According to HSE06, cobalt on a lattice site (Co_C) in cubic diamond (C) (charge 0, spin 1/2, about C2v symmetry, nucleus: C with 3 C at 1.48 to 1.52 Å and 1 Co at 1.73 Å, 1.73 Å from the atom with the most spin, mean of 2 alike) has an A(¹³C) principal value (smallest in magnitude) of 4.09 MHz, a ¹³C hyperfine principal value A_2 (intermediate in magnitude) of 4.30 MHz, a largest-magnitude principal value of the ¹³C hyperfine tensor of 59.9 MHz and a core-polarization contribution to the ¹³C isotropic hyperfine coupling constant of -20.8 MHz. According to r2SCAN, Ru (Fm-3m) (in uniaxial strain normal to (110), lateral lattice held) (remark: run without spin, though a magnetic state lies lower at the highest stress; past the first instability in r2SCAN) has an in-plane normal stress along [001] at maximum stress (tension positive) of 28.9 GPa, a normal stress along the in-plane direction transverse to [001] at the highest stress (tensile positive, compressive negative) of 16.8 GPa, a shortest interatomic distance d(Ru–Ru) at the highest stress for pairs that were neighbours before straining of 2.68 Å and a largest separation of initially neighboring ruthenium atoms at the highest stress reached of 3.24 Å. According to HSE06 on r2SCAN geometries, Si3Ge (space group P-4m2) in which Bi replaces 3.12% of the Ge atoms (3.8×10²⁰ cm⁻³) (atomically ordered alloy, neutral dopants on a regular lattice, r2SCAN cell of the dopant-free crystal, SOC off) (remark: this method missed its lab check) has a calculated doping-induced band gap change between the host-like band edges of -0.145 eV. At the rev-vdW-DF2 level, the reaction Rh(C2H4)2(acac)* → Rh(CH3C(O)CHC(CH2)O)(C2H4)2* + H* on Rh(111) precovered with 10.2 Si per nm² (1.57 nm² cell, acac: acetylacetonate) (remark: this method missed its lab check on clean surfaces' barriers; the surface itself rearranges; a bond is so stretched that an adsorbate may be little more than its pieces; an adsorbed state may be short-lived) shows an activation barrier relative to the adsorbed reactant of 1.11 eV. According to HSE06, Au on Si's site near the interface of pseudomorphic Si0.75Ge0.25 on Si(001) (2.0 Å into the Si from interface 1, at a site bonded to 4 Si) (remark: one site in one model) has an ε(+1/0) − E_VBM, Si0.75Ge0.25 of 0.05 eV, an E_C − E_t (+1/0, Si0.75Ge0.25) of 0.86 eV, a thermodynamic transition level ε(+1/0) relative to the Si valence band maximum of 0.31 eV, a CTL (+1/0) depth below the Si CBM of 0.82 eV, an ε(0/-1) − E_VBM, Si0.75Ge0.25 of 0.37 eV and an E_C − E_t (0/-1, Si0.75Ge0.25) of 0.55 eV. According to HSE06-D3(BJ) on r2SCAN+rVV10 geometries, a bilayer of GaSe-type GaInSe2 (Se-Ga-In-Se from the bottom) on ZrSe2 in AbC CbbC stacking (stacking written from the bottom layer up, anion sites capitalized, lattice mismatch fully accommodated by strain) (remark: not checked against measurements) has an electrostatic potential step Δφ across the slab (vacuum above minus below) of -185.3 mV. At the r2SCAN level, a complex of zinc replacing gallium and antisite gallium on the arsenic sublattice (Zn_Ga–Ga_As) in GaAs (ground-state configuration in each charge state) (remark: the spin is unsure; one charge would lose its carrier to a band) shows an ε(0/+) − E_v of -0.04 eV, a dε(+1/0)/dP, referenced to the VBM of -6 meV/GPa and a pressure derivative of the (+1/0) level depth below the conduction-band minimum of 117 meV/GPa. According to r2SCAN on HSE06 geometries, C on O's site next to Y on Zr's site in HfZrO4 (Pc) (polar orthorhombic phase, Hf and Zr in alternate (001) planes, charge +2, spin 1/2, on the O site with 2 Hf and 2 Zr at a mean 2.19 Å, about C1 symmetry, nucleus: O with 1 Zr at 2.09 Å, 2 Hf at 2.11 to 2.29 Å and 1 Y at 2.35 Å, 2.77 Å from the atom with the most spin) has a nuclear quadrupole coupling constant of ¹⁷O of -1.35 MHz and a net unpaired spin inside the atomic Voronoi polyhedron of 0.035 electrons. At the LAK on r2SCAN geometries level, an O atom (bonded to 2 Ga; to 1 In and 2 Ga without the defect; 3.29 Å from the defect) at an O vacancy (charge +2; the missing O was bonded to 1 In and 2 Ga; nearest metals Ga at 2.2 Å, In at 2.2 Å, Ga at 2.8 Å, Zn at 3.0 Å and In at 3.1 Å) in In-Ga-Zn oxide (amorphous, 2:3:1 metal atomic ratio) (remark: such values missed their lab check; a learned potential made the glass) shows a ¹⁷O quadrupolar coupling constant C_Q of 5.21 MHz. According to PBEsol + SOC + Landauer transport, the (21-34) twin boundary in hcp Hf (remark: the same calculation in r2SCAN missed its lab check) has a specific resistance of 2.03 fΩ m², a mean reflection coefficient for electrons of 52.4 % and a specific Landauer conductance (per unit area) of 0.2585 ×10¹⁵ S/m². At the r2SCAN+rVV10 level, the band of the antisymmetric deformation of CH3 bonded to O (6 modes per cell) at the reacting site before the step O-Hf(OMe)3* + H2S → O-Hf(OMe)2(SH)* + MeOH (earlier: Hf(OMe)4 monomer binds at O-H and loses OMe as MeOH) on SiO2(101) (α-cristobalite, 4.9 single silanols/nm²) (cell covering 1.6 square nanometres) (remark: such values missed their lab check in r2SCAN+rVV10) shows a harmonic band position averaged over modes with intensities as weights of 1487 cm⁻¹ and a harmonic band position after H → D exchange of 1072 cm⁻¹. At the HSE06 level, a germanium monovacancy (V_Ge) in alpha-quartz GeO2 (P3121) (spin magnetic moments of 0 and 1 μB in charge states 0 and -1, respectively, metastable in charge state 0) (remark: a lower electronic state was found; it has rearranged away from the named sites; one charge is never the lowest (negative U); one vibration describes it poorly; from an extrapolated curve; such barriers missed their lab check, and real ones can be far lower) shows a height of the crossing point above the initial-state minimum in the configuration coordinate diagram, electron capture at q = 0 of 1.13 eV, a nonradiative electron capture barrier in the Marcus approximation, charge state 0 before capture of 0.23 eV and an activation barrier for capture of a hole at charge -1, Marcus model of 0.02 eV.